Simulation summary

* trigonal Ti4HfS4Se6 in P3m1, trigonal, antimony incorporated on the titanium sublattice (site 2 of 4), 25% Sb substitution: r2SCAN-L average DOS within approximately ±0.4 eV of the Fermi level 0.378 states/eV per atom
* tetragonal Al2PbGaPt12 in I4/mmm, tetragonal: DFT (LDA) average DOS within approximately ±0.4 eV of the Fermi level 0.557 states/eV per atom